According to ωB97X-D3(BJ), gaseous HSCH2CH2SH⁻ (doublet, in loosely held pieces, anion of: 1,2-ethanedithiol) (remark: the ion is at best metastable) has a minimum internuclear distance r_min(C–S) of 1.841 Å, a minimum internuclear distance r_min(S–H) of 1.342 Å, a minimum internuclear distance r_min(C–H) of 1.084 Å and a C–C distance of 1.476 Å.